Simulation summary

Task: estimate the r2SCAN meta-GGA result for an Y2Cu2GeSn(11-20) slab in P3m1 (8.7-Å-thick slab).
Answer: work function Φ 3.7 eV

Task: estimate the HSE06 hybrid DFT result for a thin (10-11)-oriented layer of Ti4Mo3 (approximately 11 Å thick, {433} in cubic notation, with tantalum replacing the outermost titanium).
Answer: calculated band-gap energy 0.0 eV